DFT results

Formula	Symmetry	Case	Functional	Remark	Result
orthorhombic GaAlS<sub>3</sub>	Pnma	-	HSE06 hybrid DFT	-	a 9.888 Å; cell parameter along the b axis 3.571 Å; cell parameter along the c axis 11.88 Å; density ρ 3.054 g/cm³; nearest-neighbor distance averaged over all atoms 2.298 Å; closest atom–atom distance 2.277 Å
rhombohedral Ag<sub>3</sub>NO<sub>3</sub>Se	R3c	P<sub>Se</sub> center, 1-in-4 replacement	rev-vdW-DF2	doubtful: it includes the strain energy of another functional's geometry	substitution energy E<sub>sub</sub> -5.21 eV
tetragonal BaSrCd<sub>2</sub>Cr<sub>4</sub>O<sub>16</sub>	P-4m2	-	HSE06 hybrid DFT	-	E<sub>f</sub> -1.73 eV/atom
NaNpCO5	Pmn21	(100) surface, 4.9 Å film	r2SCAN meta-GGA	-	CBM depth below vacuum 2.48 eV